Task: estimate the DFT (PBEsol) result for arsenic replacing oxygen in IrO6Sr4 in R-3c (1 out of 24).
Answer: computed largest eigenvalue gap in the neighborhood of the Fermi level 0.906 eV and computed E_LUMO − E_HOMO 0.000 eV